With Stillinger-Weber (force field), we obtain for rhombohedral ordered Hg0.8Zn0.2Se0.2Te0.8 in R3m a shear modulus (Hill average) of 16.14 GPa, a Young's modulus (Hill average) of 43.38 GPa, an elastic constant C11 of 72.24 GPa, an elastic constant C12 of 36.52 GPa, an elastic constant C13 of 32.67 GPa and an elastic constant C33 of 69.77 GPa.
With PET-OMat-S (machine-learned potential), we obtain for a (100) slab of orthorhombic ordered ZnSe0.2Te0.8 in Imm2 (4.2 Å film) a surface energy of 0.2 J/m2.